DFT results

BaAgF4 (C2/c) by r2SCAN → theoretical minimum vertical gap between the valence and conduction bands 2.00 eV
C₁₉H₁₄FN₃O₃ (P1̄, no. 2) by HSE06 → theoretical minimum vertical gap between the valence and conduction bands 3.52 eV, theoretical band gap with SOC 3.49 eV
Tl₂HgI₈ (C2/m, no. 12) by r2SCAN+rVV10 → theoretical minimum vertical gap between the valence and conduction bands 0.88 eV, theoretical band gap with SOC 0.71 eV
CaWSbO₆ (C2/c, no. 15) by HSE06 → theoretical minimum vertical gap between the valence and conduction bands 1.64 eV
CsLiNbCl₆ (P3̄1c, no. 163) by HSE06 → theoretical minimum vertical gap between the valence and conduction bands 1.69 eV
Sr3MgCoO6 (C2/c) by HSE06 → theoretical minimum vertical gap between the valence and conduction bands 3.20 eV
double perovskite Cs₂NaInF₆ by HSE06 → theoretical minimum vertical gap between the valence and conduction bands 7.87 eV, theoretical band gap with SOC 7.79 eV
RbLaHg₂Br₈ (P1̄, no. 2) by r2SCAN+rVV10 → theoretical minimum vertical gap between the valence and conduction bands 2.43 eV, theoretical band gap with SOC 2.40 eV
C₁₂H₇Cl₃ (Cc, no. 9) by r2SCAN+rVV10 → theoretical minimum vertical gap between the valence and conduction bands 3.65 eV
Tl2InUI6 (R3) by HSE06 → theoretical minimum vertical gap between the valence and conduction bands 2.80 eV
GdGeSbO₆ (P312, no. 149) by HSE06 → theoretical minimum vertical gap between the valence and conduction bands 5.66 eV, theoretical band gap with SOC 5.43 eV
CuFeIrO₆ (P3̄1c, no. 163) by HSE06 → theoretical minimum vertical gap between the valence and conduction bands 0.67 eV